Computed values

| Formula | Case | Functional | Remark | Mean length of the stretching bonds [Å] |
|---|---|---|---|---|
| a-SiO₂ with 4.1 surface OH sites per nm² | band of the O-H stretch of hydrogen-bonded OH bonded to Si (the lower in wavenumber of 2 such; one mode per cell) at the reacting site after the step O-SiHCl2* + H2O → O-SiHCl(OH)* + HCl (earlier: SiHCl3 binds at O-H and loses Cl as HCl), 1.5 nm² surface cell | rev-vdW-DF2 | one small patch, and a learned potential made the glass; the product may have lower forms | 1.005 |